Computed values

PBE predicts that the (101) surface of CsMn2P2 (I4/mmm) (3.7 Å film) has a vacuum work function of 3.83 eV.
HSE06 predicts that the (010) facet of GeSc<sub>2</sub>SeTe<sub>3</sub> (Imm2) (5.8 Å film) has a theoretical E<sub>g</sub>^dir of 1.735 eV.